Simulation summary

* orthorhombic UAuPb2S5 (No. 36): r2SCAN+rVV10 electrons per atom (filled shells, U 5f) 2.8, band centre from the valence band top (filled shells, U 5f) -1.33 eV, electrons per atom (filled shells, S 3p) 4.5, band centre from the valence band top (filled shells, S 3p) -2.91 eV
* tetragonal ZnNi3La2Ge4 (No. 115): r2SCAN meta-GGA electrons per atom (filled shells, La 5d) 2.3, band centre from the Fermi level (filled shells, La 5d) -2.81 eV, electrons per atom (filled shells, La 4f) 0.2, band centre from the Fermi level (filled shells, La 4f) -1.80 eV, electrons per atom (filled shells, Ni 3d) 8.9, band centre from the Fermi level (filled shells, Ni 3d) -1.93 eV